First-principles data

cubic aluminum antimonide [F4̄3m, no. 216], Al primary knock-on atom (PKA), 15.7 eV transferred to an atom coordinated to 4 Sb, single event, 144 atoms per cell, 0 K, initial momentum along [1 1 0.17], 28° off the direction to a bonded atom, Al lying 4.3 Å downrange at a lateral offset of 0.5 Å by r²SCAN molecular dynamics => kinetic energy of the primary knock-on atom at 404.86 fs 0.06 eV, kinetic energy of the primary knock-on atom at 609.39 fs 0.63 eV, kinetic energy of the primary knock-on atom at 914.48 fs 0.06 eV, kinetic energy of the primary knock-on atom at 1365.79 fs 0.02 eV
hexagonal silicon carbide [P6₃mc, no. 186], C primary knock-on atom (PKA), 4H polytype, PKA on one of the inequivalent sites with 4 Si nearest neighbors, 192-atom supercell at 0 K, recoil along [-1 0.52 0.48 0.73], 45° from the direction to a bonded neighbor, impact parameter 0.9 Å with the Si atom 4.3 Å ahead, single trajectory at a PKA energy of 27.1 eV by r²SCAN molecular dynamics => kinetic energy of the primary knock-on atom at 2.16 fs 24.80 eV, kinetic energy of the primary knock-on atom at 3.24 fs 22.32 eV, kinetic energy of the primary knock-on atom at 4.94 fs 18.58 eV, kinetic energy of the primary knock-on atom at 7.43 fs 16.37 eV, kinetic energy of the primary knock-on atom at 10.85 fs 13.23 eV, kinetic energy of the primary knock-on atom at 16.37 fs 6.79 eV
GaSb [F-43m], recoiling Ga atom, bonded to 4 Sb, 144-atom cell at 0 K, kicked along [0.27 -0.77 1], 48° from pointing at a bonded neighbour, on a line that passes 1.1 Å from the Ga atom 4.2 Å ahead, one trajectory after a recoil of 7.57 eV by r²SCAN molecular dynamics => kinetic energy of the primary knock-on atom at 652.94 fs 0.02 eV
hafnia, O primary knock-on atom (PKA), m-phase (baddeleyite, a < b < c, β = 99°), PKA coordinated by 3 Hf, 192 atoms, T = 0 K, recoil along [0.28 -0.91 -1] at 45° to a bonded-neighbour direction, passing 0.3 Å from the O atom 2.5 Å downrange, one trajectory, E_PKA = 39.1 eV by r²SCAN molecular dynamics (remark: the pseudopotentials are a few % off in the closest collision) => kinetic energy of the primary knock-on atom at 2.59 fs 35.88 eV, kinetic energy of the primary knock-on atom at 3.64 fs 32.74 eV, kinetic energy of the primary knock-on atom at 5.83 fs 24.47 eV, kinetic energy of the primary knock-on atom at 8.3 fs 18.31 eV, kinetic energy of the primary knock-on atom at 12.83 fs 3.18 eV, kinetic energy of the primary knock-on atom at 19 fs 0.59 eV
disilicon dinitride oxide, O primary knock-on atom (PKA), sinoite, lattice axes ordered c < b < a, site with 2 bonds to Si, 200-atom cell, 0 K, primary knock-on directed roughly 3° off [100], 18° from the nearest bond direction, line passing 0.5 Å from the Si atom 1.6 Å ahead, single MD trajectory, recoil energy 35.7 eV by r²SCAN molecular dynamics => kinetic energy of the primary knock-on atom at 312.06 fs 0.20 eV, kinetic energy of the primary knock-on atom at 469.38 fs 0.04 eV
molybdenum disulphide, Mo primary knock-on atom (PKA), 2H phase, S coordination 6, 150 atoms, 0 K, r2SCAN+rVV10 a and c, Miller-Bravais recoil direction [0.69 0.31 -1 -0.51], 31° from the nearest bond, impact parameter 1.2 Å relative to the S atom 2.1 Å ahead, one trajectory, recoil energy 22.6 eV by r²SCAN molecular dynamics => kinetic energy of the primary knock-on atom at 764.12 fs 0.00 eV